* amorphous InGaZnO4, Ga atom (bonded to 5 O; 3.91 Å from the defect) at an O vacancy (charge 0; the missing O was bonded to 2 In, 1 Ga and 1 Zn; nearest metals In at 2.0 Å, In at 2.1 Å, Ga at 2.4 Å, Zn at 2.4 Å and In at 3.2 Å): r²SCAN (remark: such values missed their lab check; a learned potential made the glass) quadrupole interaction constant C_Q of the ⁷¹Ga nucleus 10.4 MHz, η$_{Q}$ 0.43